compound; space group; system; functional; result
Au2 Nb1 Ta2; I4/mmm; -; DFT (r2SCAN); cell volume per atom 18 A^3/atom
Pt3Ag3Ga; P-6m2; -; DFT (r2SCAN); formation energy -0.2 eV atom⁻¹
NaLiCdSnS4; Pc; element: H; the filling of voids (r²SCAN+rVV10); inserted H per f.u. 1
Hf6 N1 Zr3; Cmc2_1; -; DFT (r2SCAN); B0 117 GPa